Computed values

With DFT-r2SCAN, we obtain for La3IrAl3Ge2 in P-62m an optical reflectivity R at 450 nm of 52 %, an optical reflectivity R at 550 nm of 50 %, an optical reflectivity R at 633 nm of 49 % and an optical reflectivity R at 650 nm of 50 %.
Calculations on K3In2Bi2 in Immm with r²SCAN+rVV10 yield an optical reflectivity R at 450 nm of 37 %, an optical reflectivity R at 550 nm of 31 %, an optical reflectivity R at 633 nm of 32 % and an optical reflectivity R at 650 nm of 33 %.
With DFT-r2SCAN, we obtain for MgAg2Zn3 in Fmmm an optical reflectivity R at 450 nm of 75 %, an optical reflectivity R at 550 nm of 73 %, an optical reflectivity R at 633 nm of 71 % and an optical reflectivity R at 650 nm of 72 %.
With DFT-r2SCAN, we obtain for Y4CPSe2 in P2/m an optical reflectivity R at 450 nm of 27 %, an optical reflectivity R at 550 nm of 31 %, an optical reflectivity R at 633 nm of 29 % and an optical reflectivity R at 650 nm of 28 %.
With DFT-r2SCAN, we obtain for Nb3V8Al in P3m1 an optical reflectivity R at 450 nm of 60 %, an optical reflectivity R at 550 nm of 60 %, an optical reflectivity R at 633 nm of 61 % and an optical reflectivity R at 650 nm of 61 %.
Calculations on Zr2TeSe2 in Immm with r²SCAN+rVV10 yield an optical reflectivity R at 450 nm of 36 %, an optical reflectivity R at 550 nm of 43 %, an optical reflectivity R at 633 nm of 41 % and an optical reflectivity R at 650 nm of 39 %.
Calculations on CaLa2Sn in P4/mmm with DFT-r2SCAN yield an optical reflectivity R at 450 nm of 46 %, an optical reflectivity R at 550 nm of 50 %, an optical reflectivity R at 633 nm of 54 % and an optical reflectivity R at 650 nm of 55 %.
With DFT-r2SCAN, we obtain for Ru2Pt in P-3m1 an optical reflectivity R at 450 nm of 74 %, an optical reflectivity R at 550 nm of 79 %, an optical reflectivity R at 633 nm of 81 % and an optical reflectivity R at 650 nm of 81 %.
Calculations on La2Pt2Si in Immm with DFT-r2SCAN yield an optical reflectivity R at 450 nm of 43 %, an optical reflectivity R at 550 nm of 49 %, an optical reflectivity R at 633 nm of 56 % and an optical reflectivity R at 650 nm of 56 %.
Calculations on Rh5PdAl4 in P4/mmm with DFT-r2SCAN yield an optical reflectivity R at 450 nm of 51 %, an optical reflectivity R at 550 nm of 53 %, an optical reflectivity R at 633 nm of 60 % and an optical reflectivity R at 650 nm of 61 %.
Calculations on SrAuAl2 in Cmcm with DFT-r2SCAN yield an optical reflectivity R at 450 nm of 50 %, an optical reflectivity R at 550 nm of 47 %, an optical reflectivity R at 633 nm of 48 % and an optical reflectivity R at 650 nm of 49 %.
With DFT-r2SCAN, we obtain for Sr2PdPtSn4 in Amm2 an optical reflectivity R at 450 nm of 47 %, an optical reflectivity R at 550 nm of 45 %, an optical reflectivity R at 633 nm of 45 % and an optical reflectivity R at 650 nm of 45 %.
Calculations on Nb2VPt in P42/mmc with DFT-r2SCAN yield an optical reflectivity R at 450 nm of 63 %, an optical reflectivity R at 550 nm of 64 %, an optical reflectivity R at 633 nm of 64 % and an optical reflectivity R at 650 nm of 65 %.
Calculations on Y3Pd2Pt in P21/m with DFT-r2SCAN yield an optical reflectivity R at 450 nm of 45 %, an optical reflectivity R at 550 nm of 48 %, an optical reflectivity R at 633 nm of 50 % and an optical reflectivity R at 650 nm of 50 %.
Calculations on W3Mo5 in Cmmm with DFT-r2SCAN yield an optical reflectivity R at 450 nm of 58 %, an optical reflectivity R at 550 nm of 57 %, an optical reflectivity R at 633 nm of 56 % and an optical reflectivity R at 650 nm of 57 %.
With DFT-r2SCAN, we obtain for Ca2NiCu2 in Immm an optical reflectivity R at 450 nm of 52 %, an optical reflectivity R at 550 nm of 58 %, an optical reflectivity R at 633 nm of 62 % and an optical reflectivity R at 650 nm of 63 %.
With DFT-r2SCAN, we obtain for Ag2Au3 in I4/mmm an optical reflectivity R at 450 nm of 37 %, an optical reflectivity R at 550 nm of 87 %, an optical reflectivity R at 633 nm of 93 % and an optical reflectivity R at 650 nm of 94 %.
Calculations on MgPd3B in C2 with DFT-r2SCAN yield an optical reflectivity R at 450 nm of 49 %, an optical reflectivity R at 550 nm of 54 %, an optical reflectivity R at 633 nm of 59 % and an optical reflectivity R at 650 nm of 59 %.
Calculations on Mg6CrS8 in Fm-3m with DFT-r2SCAN yield an optical reflectivity R at 450 nm of 18 %, an optical reflectivity R at 550 nm of 13 %, an optical reflectivity R at 633 nm of 12 % and an optical reflectivity R at 650 nm of 11 %.
With r²SCAN+rVV10, we obtain for GeIrTe4 in C2/m an optical reflectivity R at 450 nm of 52 %, an optical reflectivity R at 550 nm of 54 %, an optical reflectivity R at 633 nm of 57 % and an optical reflectivity R at 650 nm of 57 %.
Calculations on SrMg5Si3 in Cmcm with DFT-r2SCAN yield an optical reflectivity R at 450 nm of 56 %, an optical reflectivity R at 550 nm of 56 %, an optical reflectivity R at 633 nm of 53 % and an optical reflectivity R at 650 nm of 52 %.
Calculations on In3Ga12Al in P4/mmm with DFT-r2SCAN yield an optical reflectivity R at 450 nm of 90 %, an optical reflectivity R at 550 nm of 90 %, an optical reflectivity R at 633 nm of 89 % and an optical reflectivity R at 650 nm of 89 %.
Calculations on SrMg3Ga in P21/m with DFT-r2SCAN yield an optical reflectivity R at 450 nm of 69 %, an optical reflectivity R at 550 nm of 67 %, an optical reflectivity R at 633 nm of 63 % and an optical reflectivity R at 650 nm of 62 %.
With DFT-r2SCAN, we obtain for Sc3NiRh2In3 in P-62m an optical reflectivity R at 450 nm of 49 %, an optical reflectivity R at 550 nm of 53 %, an optical reflectivity R at 633 nm of 51 % and an optical reflectivity R at 650 nm of 49 %.